DFT results

| Crystal | Case | Method | Remark | Theoretical intrinsic coercivity from the steepest slope of the polarization-reversal path, forward [MV/cm] | Ec (intrinsic, max. path slope, backward) [MV/cm] |
|---|---|---|---|---|---|
| polar Pca2₁ phase of ZrO2 with 6.25 cat.% Sc and compensating vacancies on 1.56% of O sites | (111) film at -1% biaxial strain, one quasi-random Zr30Sc2O63 cell, uniform polarization reversal through the tetragonal structure | r²SCAN+rVV10 | this method missed its lab check; probably an upper bound; real films switch at far lower fields | 8.5 | 7.3 |
| La-substituted wurtzite Ga0.75Sc0.25N (2.08% cation-site substitution) | stress-free, one quasi-random Ga35Sc12LaN48 cell, uniform polarization reversal through the layered hexagonal structure | DFT-r2SCAN | the same calculation in r2SCAN+rVV10 missed its lab check; real films switch at far lower fields | 26.6 | 26.9 |
| Ti-alloyed polar Pca2₁ ZrO2 with Ti on 6.25% of cation sites | (001) film at -2% biaxial strain, one quasi-random Zr30Ti2O64 cell, uniform polarization reversal with the polar and spacer layers swapping roles | DFT (LDA) | the same calculation in r2SCAN+rVV10 missed its lab check; real films switch at far lower fields | 11.1 | 11.1 |
| La- and W-codoped o-HfO2 (Pca2₁), La at 12.5% and W at 6.25% of the cation sublattice | stress-free, one quasi-random Hf26La4W2O64 cell, uniform polarization reversal with oxygen crossing the cation planes, through Pbcm | DFT-r2SCAN | the same calculation in r2SCAN+rVV10 missed its lab check; real films switch at far lower fields | 18.3 | 22.0 |